DFT results

Formula  Case  Theory  Remark  Result
cubic In2O3  Tc substitutional on In, In site in a shell of 6 O, mean radius 2.19 Å, charge states +2 and +1 with net moments of 2 μB and 3 μB respectively, the +1 state being metastable  DD-r2SCAN  -  mass-weighted displacement ΔQ between the charge states (+2/+1) 2.32 amu^½ Å; largest displacement of an atom between the charge states (+2/+1) 0.18 Å
N dangling bond (back-bonded to two Si) near the SiO2/Si3N4 interface  2.8 Å into the amorphous Si3N4 from interface 2, total charge 0, reaction: N-H → bare N + H on a nearby anion  r2SCAN + transition-state theory with a kT/h prefactor  one path at one site in one model; not checked against measurements  log10 of the zero-point-corrected forward rate per second (at 125 °C) -4.4; log10 of the zero-point-corrected forward rate per second (at 400 °C) 2.9
substrate-free brookite-type TiO2 film ((001) orientation, 6 cation layers)  both surfaces with 1 × (2 Cl in place of one O) per 50 Å² cell each, indexed to a 9.2 Å × 5.4 Å × 5.1 Å cell  r2SCAN on r2SCAN+rVV10 geometries  not checked against measurements  surface energy (mean of both faces, relative to the crystal and free HCl and H2O at 0 K) 0.59 J/m2; energy change from the bare film (per O replaced by 2 Cl, taking up HCl and giving off H2O, negative if favorable) -1.726 eV; magnitude of the difference between its faces' vacuum levels 0.00 eV
aqueous oxidation of the Ge-Ge bond of Ge(OGeH3)(GeH3)2-GeH3 (a cluster model of germanium under its native oxide) by peracetic acid  stepwise oxidation mechanism, 3 additional explicit waters, etchant concentration 1 mol/L  ωB97M-V/SMD//B3LYP-D4  this method missed its lab check; probably too high, as this functional overestimates saddles with a long O-O bond; ωB97M-V's barriers for Ge and SiGe are far above those from measured etch rates  gas-phase electronic part of the Gibbs energy barrier at 25 °C 65.8 kJ/mol; continuum solvation part of the Gibbs energy barrier at 25 °C -21.2 kJ/mol; zero-point part of the Gibbs energy barrier at 25 °C 1.5 kJ/mol; thermal enthalpy part of the Gibbs energy barrier at 25 °C 1.9 kJ/mol; entropic (-TΔS) part of the Gibbs energy barrier at 25 °C 55.5 kJ/mol